First-principles data

When Ir1 Rh1 in I41/amd is calculated with r²SCAN, the density of states within about 0.2 eV of the Fermi level is 1.006 states/eV per atom, the mean Fermi velocity is 5.370 10⁵ m/s, the Drude plasma energy (mean over directions) is 8.762 eV, the Drude plasma energy (in the basal plane) is 9.116 eV, the Drude plasma energy (along c) is 8.007 eV and the resistivity times mean free path, ρλ (mean over directions) is 4.252 10⁻¹⁶ Ω m².